DFT results

* CoFe(110) surface [Pm-3m], 7.9 Å thin film: PBEsol WF 4.98 eV
* Co3Mn(111) surface [Pm-3m], 5.9 Å thin film: RPBE (remark: doubtful: it includes the strain energy of another functional's geometry) specific surface energy 2.18 J/m2
* CaSb2(100) surface [Cmcm], 11.4 Å thin film: PBE N(E) within ~0.2 eV of E_F 0.457 states/eV per atom
* BiBr [C2/m]: r2SCAN+D3(BJ) mean atomic volume 35.1 Å³/atom
* InAlAsBi(11-20) surface [R3m], 6.7 Å thin film: RPBE (remark: doubtful: it includes the strain energy of another functional's geometry) specific surface energy 0.36 J/m2
* LuRuB4 [Pbam]: PBE formation energy from the elements -0.63 eV atom⁻¹
* B2 TiRu [Pm-3m], neutral Ru vacancy, 32-atom cell, Ru-rich: PET-MAD-S 1.6 (machine-learned potential) E_form 2.62 eV
* MgAlInTiN4 [P3m1]: PBE reciprocal of the direction-averaged inverse hole effective mass 0.571 m0, E_mix (ref. MgIn2TiN4 and MgAl2TiN4, both P-6m2) 24.05 meV atom⁻¹
* GaS, neutral Ga-on-S antisite in a sheet, 36-atom cell: PBE cell spin magnetic moment 1 Bohr magnetons, largest atomic spin magnetic moment 0.266 Bohr magnetons
* In6N5P [P3m1], Sn_In defect (site 1 of 6), 5.56% Sn substitution: PBEsol a-axis length 3.629 Å, lattice constant c 17.84 Å, mean nearest-neighbor distance d_NN of the dopant site 2.123 Å, per-atom volume change ΔV/V_0 0.450 %
* C40 CrSi2: rSCAN theoretical electronic band gap 0.55 eV [observed: band gap = 0.35 eV (C40, thermal gap, resistivity and Hall effect)]
* NiAs-type MoN(10-10) surface, 5.0 Å thin film: PBEsol N(E) within ~0.2 eV of E_F 0.573 states/eV per atom
* TaSi3C4(11-20) surface [P3m1], 7.8 Å thin film: PET-OMat-S (machine-learned potential) specific surface energy 2.12 J/m2
* NbWS2Se2 [Pmm2]: r2SCAN+rVV10 (remark: doubtful) N(E) within ~0.4 eV of E_F 0.414 states/eV per atom
* Ga3PAsSb [P3m1], Zn substituting for Ga (next to 1 As and 3 Sb), 1 in 12: PBE N(E) within ~0.4 eV of E_F 0.086 states/eV per atom
* chalcopyrite AgInS2 [I-42d]: PET-OMat-S+D3(BJ) (machine-learned potential) formation energy from the elements -0.49 eV atom⁻¹
* InGa2Al3N6 [Pm], neutral N_Al defect (site 3 of 3), cell size N_atoms = 24: r2SCAN average displacement of first-nearest-neighbor atoms away from the defect site 0.121 Å, maximum host-atom displacement Δr_max 0.256 Å
* ordered W0.25Mo0.75Te2 [P-6m2]: rev-vdW-DF2 a-axis length 3.535 Å, lattice constant c 28.15 Å
* CdInAlO4 [R3m]: SevenNet-l3i5 (machine-learned potential) lowest zone-center optical phonon frequency (negative if imaginary) 69.54 cm⁻¹
* Sc2Co2SnSi [Fmm2]: PET-OMat-S (machine-learned potential) mean atomic volume 16.4 Å³/atom
* Hf4CN3 [Pm-3m], neutral V_Hf defect (next to 2 C and 4 N), 32-atom cell, chemical potentials of the pure elements: PBEsol (remark: doubtful) E_form 4.25 eV
* WS2, sheet: PBEsol ionization energy 5.74 eV
* In3Al2As2Sb3(11-20) surface [R3m], 8.9 Å thin film: revPBE+D3(BJ) EA 3.59 eV
* SnTi2O6 [C2], neutral H_i defect, cell size N_atoms = 36: PW91+U cell spin magnetic moment 0.999 Bohr magnetons, largest atomic spin magnetic moment 0.350 Bohr magnetons
* Cd2HfZrO6 [R3]: HSE03 theoretical largest energy gap near the Fermi level 3.600 eV, theoretical energy separation between the highest filled and lowest empty states 3.600 eV
* ordered Ge0.375Si0.625 [R3m], Sb_Si defect (site 2 of 5), substitution level 1/20: SevenNet-l3i5 (machine-learned potential) substitution energy 0.83 eV
* HfTiSi4 [Amm2], (010) surface, 3.6 Å film: PBE N(E) within ~0.2 eV of E_F 0.935 states/eV per atom
* In2NP [Pmc21], (110) surface, 13.3 Å film: r2SCAN+D4 theoretical electronic band gap 0.75 eV
* Mg6SeSTe4 [C2/m]: PBEsol (remark: doubtful) electron effective mass 0.24 m0
* beta-MoB2 [R-3m], O substituting for B (site 1 of 2), 1 in 16: SCAN N(E) within ~0.4 eV of E_F 0.297 states/eV per atom
* MnP-type NiSi, As_Si defect, substitution level 1/16: r2SCAN N(E) within ~0.4 eV of E_F 0.284 states/eV per atom
* zinc-blende AlAs(110) surface [F-43m], 16.2 Å thin film: HSE06@PBE EA 4.05 eV [observed: AlAs (F-43m): electron affinity = 3.5 eV (approximate value)]